Al on Ga's site near the interface of amorphous SiO2 on amorphous InGaZnO4 (model 2), 4.1 Å into the amorphous InGaZnO4 from interface 1 / TASK (remark: one site in one model; shallow levels aren't counted) / charge state stable throughout the band gap of amorphous InGaZnO4 0.00 e